Simulation summary

With r²SCAN, we obtain for Mg at infinite dilution in Ti4CN3 [#221] a heat of solution of Mg on Ti's site of -0.84 eV, a heat of solution of Mg on Ti's site at saturation of -0.14 eV and a change of volume by one atom of Mg on Ti's site of 0.5 Å³.